Calculated properties

the reaction MoCp(CO)2(NO)* → MoCp(CO)(NO)* + CO* on Mo(110) precovered with 11.4 O per nm² (in-plane cell area 1.75 nm²) was studied in optB88-vdW//rev-vdW-DF2 (remark: the same calculation in rev-vdW-DF2 missed its lab check on clean surfaces' barriers; the layer has a lower arrangement that the search missed; the barrier may be too high, as the path starts above the reactants' lowest state; the layer rearranges into a higher form than its reference, and a lower one may exist; the clean surface's cell may differ in width), where its TS energy shift, covered minus clean surface, gas-referenced equals 3.63 eV.
Within optB88-vdW//rev-vdW-DF2, the reaction Ru(EtCp)(dmpd)* → Ru(cyclo[C(CHCH3)CHCHCHCH])(dmpd)* + H* on Ru(0001) precovered with 1.3 dmpd per nm² (1.59 nm² cell, dmpd: 2,4-dimethylpentadienyl) (remark: the same calculation in rev-vdW-DF2 missed its lab check on clean surfaces' barriers; it binds differently on the clean surface) is found to have a TS energy shift, covered minus clean surface, gas-referenced of 0.42 eV.